First-principles data

## diamond cubic silicon, Te-Zn pair (Te(Si)–Zn(Si)), spin-1/2 center with charge +1, near-Cs symmetry
HSE06 results
remark: probably depends on the cell's size
net spin on all the Si atoms: 0.89 electrons
net spin on all the Te atoms: 0.00 electrons
net spin on all the Zn atoms: 0.11 electrons